Calculated properties

formula & space group & method & mean atomic volume [Å3/atom] \\
\hline
Ca₃RhCu & P2₁/m, monoclinic & r²SCAN & 25 \\